| formula | space group | method | remark | formation energy from the elements [eV atom⁻¹] |
|---|---|---|---|---|
| Hf2Mn4Al3 | P-3m1, #164 | LDA | doubtful: it includes the strain energy of another functional's geometry | -0.2 |